First-principles data

Task: estimate the r2SCAN meta-GGA result for a neutral C interstitial in C15 SrRh2 (supercell of 24 atoms).
Answer: density of states within about 0.4 eV of the Fermi level 0.883 states/eV per atom

Q: What does revPBE+D3(BJ)+SOC give for Mg5Al3 (space group C2)?
A: The density of states within about 0.4 eV of the Fermi level is 0.426 states/eV per atom.

Q: What does GGA-PBEsol give for a neutral C interstitial in Cu3Au-type Pt3Cd (supercell of 32 atoms)?
A: The density of states within about 0.4 eV of the Fermi level is 0.757 states/eV per atom.

Task: estimate the GGA-PBEsol result for a Bi dopant on a Cr site in chromium manganese telluride (CrMn2Te3) (space group P-1) (site fraction 1/4).
Answer: density of states within about 0.4 eV of the Fermi level 0.522 states/eV per atom, spin polarisation near the Fermi level -45.48 %, net spin moment of the cell 6.616 μB and largest spin moment on one atom 3.901 μB

Task: estimate the r2SCAN meta-GGA result for a neutral Li interstitial in α-SnO (space group P4/nmm) (under -0.75% of biaxial strain in the (001) plane, 32-atom cell).
Answer: density of states within about 0.4 eV of the Fermi level 0.064 states/eV per atom

Q: What does r2SCAN+D3(BJ) give for a Sb dopant on a Te site in NbWSe2Te2 (space group P-6m2) (12.5% Sb-doped)?
A: The density of states within about 0.4 eV of the Fermi level is 0.379 states/eV per atom.

Q: What does SCAN give for neutral antisite Ca on the Pd sublattice (next to 6 Ca and 3 Pb) in CaPdPb intermetallic (space group P-62m) (supercell of 27 atoms)?
A: The density of states within about 0.4 eV of the Fermi level is 0.424 states/eV per atom.

Task: estimate the GGA-PBEsol result for a neutral Cr vacancy in rutile CrO2 (space group P42/mnm) (24-atom cell).
Answer: density of states within about 0.4 eV of the Fermi level 0.378 states/eV per atom, spin polarisation near the Fermi level 77.54 %, net spin moment of the cell 9.999 μB and largest spin moment on one atom 1.453 μB